Within HSE06 hybrid DFT, a Pd-on-Si substitution (PdSi) in amorphous Si0.3333O0.6667 (arithmetic mean over sites) (remark: this method missed its lab check; a learned potential made the glass; HSE06 spreads holes too much in silica) is found to have a vertical level above valence band (charge +1 to 0) of 1.85 eV, a vertical level below conduction band (charge +1 to 0) of 5.64 eV, a vertical level above valence band (charge 0 to -1) of 3.93 eV, a vertical level below conduction band (charge 0 to -1) of 3.56 eV, a vertical level above valence band (charge -1 to 0) of 1.81 eV and a vertical level below conduction band (charge -1 to 0) of 5.68 eV.